DFT results

With r2SCAN+rVV10 with HSE06 band edges, we obtain for a film of CdCN2(01-12) on LuNiSb(110) a valence band lineup (CdCN2 measured from LuNiSb) of -1.92 eV and a conduction band lineup (CdCN2 measured from LuNiSb) of 1.34 eV.

Calculations on a film of hexagonal CdSe(10-10) on cubic GeTe(111) with r2SCAN+rVV10 with HSE06 band edges yield a valence band lineup (CdSe measured from GeTe) of -1.68 eV and a conduction band lineup (CdSe measured from GeTe) of -0.502 eV.

Calculations on a film of Sc2O3(100) on ferroelectric orthorhombic ZrO2(100) with r2SCAN+rVV10 with HSE06 band edges yield a valence band lineup (Sc2O3 measured from ZrO2) of 0.342 eV and a conduction band lineup (Sc2O3 measured from ZrO2) of 0.526 eV.

With r2SCAN+rVV10 with HSE06 band edges, we obtain for Pnma GdAlO3(001) on Pnma GeS(001), fit 2 (remark: 4f levels left out) a valence band lineup (GdAlO3 measured from GeS) of -2.64 eV and a conduction band lineup (GdAlO3 measured from GeS) of 2.51 eV.

With r2SCAN+rVV10 with HSE06 band edges, we obtain for a film of ε-GaSe(0001) on TiO2(101) [I41/amd] a valence band lineup (GaSe measured from TiO2) of 2.96 eV and a conduction band lineup (GaSe measured from TiO2) of 1.14 eV.

Calculations on a film of SmSI(0001) on rhombohedral Al2O3(01-12), lattice match 2 with r2SCAN+rVV10 with HSE06 band edges (remark: 4f levels left out) yield a valence band lineup (SmSI measured from Al2O3) of 1.52 eV and a conduction band lineup (SmSI measured from Al2O3) of -3.50 eV.

Calculations on a film of Cu2ZnSiTe4(001) on SrTiO3(100) with r2SCAN+rVV10 with HSE06 band edges yield a valence band lineup (Cu2ZnSiTe4 measured from SrTiO3) of 1.71 eV and a conduction band lineup (Cu2ZnSiTe4 measured from SrTiO3) of -0.746 eV.

With r2SCAN+rVV10 with HSE06 band edges, we obtain for a film of ZnTe(110) on MnO(100), lattice match 2 a valence band lineup (ZnTe measured from MnO) of -0.362 eV and a conduction band lineup (ZnTe measured from MnO) of -1.34 eV.

Calculations on a film of WS2(0001) on KDyS2(0001) with r2SCAN+rVV10 with HSE06 band edges (remark: 4f levels left out) yield a valence band lineup (WS2 measured from KDyS2) of -0.619 eV and a conduction band lineup (WS2 measured from KDyS2) of -2.28 eV.

Calculations on F-43m InP(110) on Pca21 ZrO2(110) with r2SCAN+rVV10 with HSE06 band edges yield a valence band lineup (InP measured from ZrO2) of 2.54 eV and a conduction band lineup (InP measured from ZrO2) of -1.58 eV.

Calculations on P-421m BaSe3(100) on F-43m ZnTe(111)B with r2SCAN+rVV10 with HSE06 band edges yield a valence band lineup (BaSe3 measured from ZnTe) of -0.587 eV and a conduction band lineup (BaSe3 measured from ZnTe) of -0.764 eV.

Calculations on a film of LaCuO2(01-12) on RbF(100) with r2SCAN+rVV10 with HSE06 band edges yield a valence band lineup (LaCuO2 measured from RbF) of 3.98 eV and a conduction band lineup (LaCuO2 measured from RbF) of 0.0527 eV.

Calculations on a film of cubic ZnS(110) on La3TaO7(001) with r2SCAN+rVV10 with HSE06 band edges yield a valence band lineup (ZnS measured from La3TaO7) of 1.84 eV and a conduction band lineup (ZnS measured from La3TaO7) of 0.318 eV.

With r2SCAN+rVV10 with HSE06 band edges, we obtain for a film of GeSe(001) on AgTcO4(001) a valence band lineup (GeSe measured from AgTcO4) of 2.22 eV and a conduction band lineup (GeSe measured from AgTcO4) of 1.03 eV.

Calculations on a film of Bi2Ti4O11(20-1) on HfS2(0001) with r2SCAN+rVV10 with HSE06 band edges yield a valence band lineup (Bi2Ti4O11 measured from HfS2) of 0.168 eV and a conduction band lineup (Bi2Ti4O11 measured from HfS2) of 1.88 eV.

With r2SCAN+rVV10 with HSE06 band edges, we obtain for a film of Sb2Te3(0001) on tetragonal HfO2(101) a valence band lineup (Sb2Te3 measured from HfO2) of 3.44 eV and a conduction band lineup (Sb2Te3 measured from HfO2) of -2.65 eV.

Calculations on a film of rhombohedral InSe(0001) on BeTe(111)A, lattice match 2 with r2SCAN+rVV10 with HSE06 band edges yield a valence band lineup (InSe measured from BeTe) of -1.35 eV and a conduction band lineup (InSe measured from BeTe) of -2.61 eV.

Calculations on a film of Ge(111) on c-BN(110), lattice match 2 with r2SCAN+rVV10 with HSE06 band edges yield a valence band lineup (Ge measured from BN) of 2.85 eV and a conduction band lineup (Ge measured from BN) of -2.27 eV.

Calculations on a film of trigonal Si3N4(10-10) on GdScO3(100) with r2SCAN+rVV10 with HSE06 band edges (remark: 4f levels left out) yield a valence band lineup (Si3N4 measured from GdScO3) of 1.87 eV and a conduction band lineup (Si3N4 measured from GdScO3) of 1.73 eV.

With r2SCAN+rVV10 with HSE06 band edges, we obtain for a film of MgSb2O6(001) on SnSe2(0001) a valence band lineup (MgSb2O6 measured from SnSe2) of -1.32 eV and a conduction band lineup (MgSb2O6 measured from SnSe2) of 0.680 eV.

With r2SCAN+rVV10 with HSE06 band edges, we obtain for a film of SrTa2O6(001) on NaI(110) a valence band lineup (SrTa2O6 measured from NaI) of -2.09 eV and a conduction band lineup (SrTa2O6 measured from NaI) of -1.75 eV.

With r2SCAN+rVV10 with HSE06 band edges, we obtain for a film of Ba2ZrO4(001) on Bi2Se3(0001) a valence band lineup (Ba2ZrO4 measured from Bi2Se3) of 0.163 eV and a conduction band lineup (Ba2ZrO4 measured from Bi2Se3) of 4.55 eV.

Calculations on Fm-3m GeTe(110) on Cc Cu2GeS3(010) with r2SCAN+rVV10 with HSE06 band edges yield a valence band lineup (GeTe measured from Cu2GeS3) of 0.887 eV and a conduction band lineup (GeTe measured from Cu2GeS3) of -0.0614 eV.

Calculations on a film of Ge2As2Te5(0001) on BaS3(100) with r2SCAN+rVV10 with HSE06 band edges yield a valence band lineup (Ge2As2Te5 measured from BaS3) of 1.22 eV and a conduction band lineup (Ge2As2Te5 measured from BaS3) of -0.785 eV.